DFT results

Formula; Symmetry; Theory; Remark; Result
Ni3GeAs; Pmmn, No. 59; r2SCAN; -; ρλ figure of merit along the worst transport axis 17.6 ×10⁻¹⁶ Ω m²
scandium oxide Sc4O5; I4/m, No. 87; r2SCAN; -; "Fermi-level DOS projected onto Sc 3d orbitals (per eV per Sc atom) 0.66; Fermi-level DOS projected onto O 2p orbitals (per eV per O atom) 0.047"
gallium osmium oxide GaOsO4; I41md, No. 109; r2SCAN; -; "threshold photon energy ħω_ib for interband absorption 0.87 eV; solar absorptance at zero transmittance 69 %; daylight transmittance of a 10 nm film 63 %; width of the photon-energy range with hyperbolic dispersion 0.00 eV; average imaginary part of the interband relative permittivity (800–2500 nm) 2.6"
strontium fluoride SrF2; P-62m, No. 189; r2SCAN; -; Sr–F nearest-neighbor distance 2.41 Å
terbium antimonide TbSb2; Cmce, No. 64; r²SCAN+rVV10; metallic, and in good metals electrons carry most of the heat; "Pugh's ratio B/G 1.87; longitudinal wave speed cL 3.77 km/s; transverse sound velocity 2.11 km/s; average sound velocity 2.35 km/s; Debye temperature θD 231 K; minimum lattice thermal conductivity 0.49 W/mK"
cesium lanthanum tin iodide CsLaSnI6; P312, No. 149; r²SCAN+rVV10; -; "E_above_hull 66 meV/atom; cohesive energy (E_coh) 3.23 eV/atom; crystal density 4.17 g/cm3; formation energy E_f calculated with spin–orbit coupling (SOC) -1.299 eV/atom"
chromium iron boride CrFeB; Pnma, No. 62; r2SCAN; -; "principal EFG component Vzz at the Cr site 1.04 ×10²¹ V/m²; EFG asymmetry parameter η at the Cr site 0.95; Cr quadrupolar coupling magnitude 3.77 MHz; Cr NQR frequency ν_NQR (highest line) 2.15 MHz; principal EFG component Vzz at the Fe site 1.58 ×10²¹ V/m²; EFG asymmetry parameter η at the Fe site 0.50"
strontium silver antimonide Sr3Ag2Sb3; Cmcm, No. 63; r²SCAN+rVV10; -; "σ_abs/V for a small spherical nanoparticle in water at λ = 400–700 nm 10 μm²/μm³; σ_abs/V for a small spherical nanoparticle in water at λ = 700–1350 nm 4.6 μm²/μm³"
TiTaPt2 intermetallic; P4/mmm, No. 123; r2SCAN; -; mean atomic spin moment of titanium including its induced spin density 0.71 μ_B
Rb(NH3)2I; C2/c, No. 15; r²SCAN + SOC; -; "valence-band spin-splitting energy 0.00 meV; spin-splitting coefficient αVB 0.00 eV Å; CB spin splitting 0.00 meV; k-linear conduction-band spin-splitting coefficient 0.00 eV Å"
Sr2ZnSn3 intermetallic; Pmm2, No. 25; r2SCAN; -; "average Sr Bader charge 1.38 e; average Zn Bader charge -0.30 e; average Sn Bader charge -0.82 e"
sodium uranium oxide Na2UO4; Cmmm, No. 65; r²SCAN shifted to the HSE06 gap + SOC; -; "direct absorption edge (α = 1 μm⁻¹) 4.27 eV; computed offset of the absorption onset above the band gap 0.56 eV; direct absorption edge (α = 10 μm⁻¹) 4.64 eV; 589 nm absorption coefficient due to k-conserving transitions 0.00 per μm; maximum theoretical PV efficiency for a 0.5-micrometer-thick absorber (direct absorption only) 0.2 %"
Mg2HfIr3 intermetallic; Cmmm, No. 65; r2SCAN; -; "elastic constant C11 323 GPa; elastic constant C12 96.5 GPa; elastic constant C13 124 GPa; elastic constant C22 321 GPa; elastic constant C23 126 GPa; elastic constant C33 288 GPa"
Ni2CoTi3(PO4)6; P1, No. 1; r²SCAN+U; -; "conduction-band density-of-states effective mass 11 m0; conduction band effective density of states Nc at 300 K 9.2e+20 cm⁻³; energy offset of the next same-spin conduction band 0.11 eV; separation between Ec↑ and Ec↓ 0.00 eV; hole DOS effective mass 13 m0; hole effective density of states (Nv) at 300 K 1.2e+21 cm⁻³"
barium strontium uranium oxide Ba4SrU3O12; C2, No. 5; HSE06; -; size of the largest magnetic moment inside any uranium atomic sphere 1.56 μ_B
BaHo4Si5O17; P21/m, No. 11; r²SCAN shifted to the HSE06 gap; 4f levels left out; "direct absorption edge (α = 1 μm⁻¹) 7.33 eV; computed offset of the absorption onset above the band gap 0.71 eV; direct absorption edge (α = 10 μm⁻¹) 7.83 eV; 589 nm absorption coefficient due to k-conserving transitions 0.00 per μm; maximum theoretical PV efficiency for a 0.5-micrometer-thick absorber (direct absorption only) 0.0 %"
W4Mn3 intermetallic; P6/mmm, No. 191; r2SCAN; -; "ħω_p (intraband, unscreened) 2.43 eV; lowest principal unscreened plasma frequency 1.86 eV; plasmonic figure of merit −ε′/ε″ at 633 nm 0.03; solar absorptance at zero transmittance 37 %; daylight transmittance of a 10 nm film 15 %; width of the photon-energy range with hyperbolic dispersion 0.00 eV"
Zr5Sb3N; P63/mcm, No. 193; r2SCAN; -; "σ_abs/V for a small spherical nanoparticle in water at λ = 400–700 nm 15 μm²/μm³; σ_abs/V for a small spherical nanoparticle in water at λ = 700–1350 nm 4.7 μm²/μm³"
CaCoGa6 intermetallic; P4/mmm, No. 123; r2SCAN; -; "ε1 at 633 nm 6.6; dielectric loss factor ε″ at 633 nm wavelength 25"
europium magnesium bismuth antimonide EuMg5Bi2Sb2; P-3m1, No. 164; r²SCAN+rVV10; -; "ħω_p 0.37 eV; Fermi-surface rms average of vF 1.84 ×10⁵ m/s; product of resistivity and mean free path 859 ×10⁻¹⁶ Ω m²; minimum plasma energy ħω_p 0.22 eV; max. plasma freq. 0.42 eV; resistivity scaling figure of merit ρλ for the best axis 654 ×10⁻¹⁶ Ω m²"
SrZn2 intermetallic; Imma, No. 74; r2SCAN; -; density of states at the Fermi level 0.52 per eV per atom
yttrium silver chloride YAg2Cl5; C2/c, No. 15; r²SCAN+rVV10 shifted to the HSE06 gap; -; "n at 589 nm along the indicatrix axis 24° from the crystallographic c axis 1.88; nb(589 nm) 1.92; refractive index n at 44° from [100] (λ = 589 nm) 1.93"
Cr3Rh intermetallic; Pm-3n, No. 223; r2SCAN; -; "average Cr Bader charge 0.50 e; average Rh Bader charge -1.49 e"
La5Sc4Sn4 intermetallic; I4/m, No. 87; r2SCAN; -; net magnetization 0.49 μB/atom